{"formula": "Lu₂Pt₃Au₃", "sg": "R3̄m", "xc": "DFT (r2SCAN)", "shear modulus of elasticity [GPa]": 32, "Young's modulus [GPa]": 90}
{"formula": "BaW₃O₉", "sg": "P6/mmm", "xc": "DFT (r2SCAN)", "largest atomic magnetic moment [μ_B]": 0.06, "μ_0M_s [T]": 0.04, "magnitude of the spin polarization at the Fermi level [%]": 52}